According to HISS+SOC, Cs2TlInBr4 (P2/m) has a calculated bandgap of 3.50 eV.

At the DFT (LDA) level, GaAl3PN3 (Pm) shows a calculated bandgap of 0.00 eV.

According to v2-sregTM, Sr$_2$Fe$_2$OS$_2$Cl$_2$ (I4/mmm) (-2% [001] uniaxial strain) has a magnetic moment of 0.87 μ_B/atom.

According to DFT (LDA), Ti$_3$CuN$_2$ (P6$_3$/mmc) has an E$_f$ of -1.47 eV per atom.